Calculated properties

compound & case & functional & remark & Zn 2p BE shift vs. mean Zn BE of the defect-free film [eV] \\
\hline
low-density a-InGaZnO4 model with ρ = 5.53 g·cm⁻³ & Zn atom (neighbours O at 1.93, 1.99 and 2.04 Å; H at 1.76 Å; nearest metal Zn at 3.02 Å; 1.76 Å from the defect) at an O vacancy holding two H (charge +2; as one H on metal and a hydroxyl; the missing O was bonded to 1 In, 1 Ga and 1 Zn; nearest metals Zn at 1.9 Å, In at 2.1 Å, Ga at 2.7 Å, Zn at 3.4 Å and Zn at 3.4 Å) & LAK ΔSCF on r2SCAN geometries & not checked against measurements; a learned potential made the glass; without the cell's charged background, about 0.2 eV higher per unit of positive charge & 0.62 \\